First-principles data

Formula & Space group & System & Method & Remark & Result \\
\hline
MgMnSiO4 & Pnma & - & r2SCAN+U & - & maximum on-site magnetic moment 4.24 μB; saturation magnetic polarisation J$_{s}$ 0.00 T; energy gain of the FM state over the most stable alternative spin configuration -14 meV per magnetic atom \\
half-Heusler LiAlSi & - & - & DFT-r2SCAN & - & magnetic moment per atom 0.00 μ_B/atom \\
Ag$_{3}$Ge$_{5}$P$_{6}$ & I$\bar{4}$3m, cubic & palladium-on-silver substitution & a hydrogen-like model (on r2SCAN+rVV10's band mass) & a hydrogen-like estimate & ionization energy of the deepest defect level, measured from the nearer band edge 0.03 eV; E$_{A}$ − E$_{V}$ of the dopant 0.03 eV \\
Zr$_{3}$Sn & Pm$\bar{3}$m, cubic & - & DFT-r2SCAN & - & weighted surface energy of the Wulff shape 1.497 J/m2; Wulff shape flatness 1; elongation ratio of the Wulff shape 1; sphericity of the equilibrium crystal shape 0.93; energy of formation for a particle 5 nanometres in size -0.123 eV/atom \\
MgGa$_{2}$SiN$_{4}$ & Pmn2$_{1}$, orthorhombic & - & DFT-r2SCAN & - & conduction-band density of states effective mass 0.27 mₑ; hole density-of-states effective mass 1.25 mₑ; minimum interband spacing to the next-higher band over near-edge electron states 1.98 eV; lightest principal electron mass 0.26 mₑ; m*$_{e}$ along the heaviest axis 0.29 mₑ; energy separation between the CBM and the opposite-spin conduction band edge 0.00 eV \\
Zn$_{2}$TeS & P3m1, trigonal & - & r2SCAN+rVV10 & - & enthalpy of formation -0.67 eV/atom \\
TbCrTeO$_{6}$ & P$\bar{3}$1c, trigonal & (10$\bar{1}$2)-oriented surface & the study of adsorption in HSE06+D4 (starting from r2SCAN's structures) & - & energy of adsorption of CO from the D4-corrected HSE06 hybrid functional -0.75 eV \\
Ca$_{2}$AgSbO$_{6}$ & P2$_{1}$/m, monoclinic & - & r2SCAN+rVV10 & - & magnetic moment per atom 0.00 μ_B/atom \\
Mg$_{2}$HgCdSe$_{4}$ & I$\bar{4}$2m, tetragonal & (110)-oriented surface & DFT-r2SCAN & - & γ$_{surf}$ 0.40 J/m2 \\
Er$_{3}$PdSn$_{3}$ & C2/m, monoclinic & (20$\bar{1}$)-oriented surface & DFT-r2SCAN & - & γ$_{surf}$ 0.87 J/m2 \\
CdZn$_{2}$Te$_{3}$ & Cc, monoclinic & - & an optimally tuned hybrid with spin-orbit coupling & - & calculated band gap E$_{g}$ 2.05 eV \\
Th$_{2}$SnN$_{2}$ & I4/mmm, tetragonal & - & DFT-r2SCAN & - & density 8.62 g/cm^3; E$_{hull}$ (compound itself excluded from the hull) 7 meV per atom; energy of cohesion 6.49 eV/atom; DOS at the Fermi level 0.50 per eV per atom \\
Bi$_{4}$SiTe$_{7}$ & P$\bar{3}$m1, trigonal & - & r2SCAN+D4 & - & calculated band gap E$_{g}$ 0.82 eV \\
CoNiSi$_{4}$ & R$\bar{3}$m, rhombohedral & - & DFT-r2SCAN & - & E$_{surf}$ for the lowest-energy termination of the most easily formed face 1.32 J/m2; WF of the most easily formed facet in its most stable termination 4.79 eV \\
Nb$_{3}$Be$_{3}$Ga$_{2}$ & Cmcm, orthorhombic & (010)-oriented surface & DFT-r2SCAN & - & E$_{ad}$ (intact H$_{2}$O, r2SCAN) -0.82 eV \\
AgGaTeSe & I2$_{1}$2$_{1}$2$_{1}$, orthorhombic & - & the study of doping limits (r2SCAN+rVV10, against HSE06's band edges) & - & E$_{C}$ − E$_{F}$ at the n-type doping limit 0.45 eV; p-type doping limit above the VBM -0.07 eV \\